Computed values

crystal	symmetry	method	volume [Å³ per atom]
Al1 Cr2	I4/mmm	r2SCAN	13.3
ZnGaAsTe	Pmn21	r2SCAN+rVV10	25.1
Cu2 O4 Pd1	C2/m	r2SCAN	11.1
Mg8 Ni15 O24 Pt1	Cmm2	r2SCAN+U	9.4